Calculated properties

## CaMo₂O₄ in Imma, tungsten-on-molybdenum substitution (W_Mo), 1/8 substitution
r2SCAN+rVV10 results
M_tot per cell: 0.000 μ_B
max. atomic spin moment ms: 1.722 μ_B

## Mg₃Hg₂ZnTe₆ in P3m1, arsenic-on-tellurium substitution (As_Te) (next to 4 Hg), 1/18 substitution
HSE results
remark: doubtful: a missing or small moment may come from starting with too little spin, or none
M_tot per cell: 0.000 μ_B
max. atomic spin moment ms: 0.000 μ_B

## MoVSe₄ in Pmma, chlorine-on-selenium substitution (Cl_Se) (next to 1 Mo and 2 V), 6.25% Cl doping
HSE03 results
remark: doubtful
M_tot per cell: 2.982 μ_B
max. atomic spin moment ms: 1.386 μ_B

## InAlPAs in P1, neutral P vacancy (next to 3 Al and 1 In), 32-atom cell
MGGAC results
M_tot per cell: 1 μ_B
max. atomic spin moment ms: 0.154 μ_B